Computed values

rev-vdW-DF2 predicts that Ta(HCl)N adsorbed on the nitrogen-terminated (10-11) face of epsilon-phase TaN (remark: some starts fell apart, so it may be short-lived) has a total net Bader charge summed over the adsorbate atoms of -0.51 e, an adsorption-induced work function change at a coverage of one adsorbate per 1.12 nm² of -0.78 eV and a harmonic ν_max of the adsorbate of 2696 cm^-1.

rev-vdW-DF2 predicts that the amidinate species RuO(Me-amd) adsorbed on a (10-15)-oriented ruthenium surface (Me-amd: N,N'-dimethylacetamidinate) has a total net Bader charge summed over the adsorbate atoms of -1.05 e, an adsorption-induced work function change at a coverage of one adsorbate per 1.35 nm² of -0.65 eV and a harmonic ν_max of the adsorbate of 3025 cm^-1.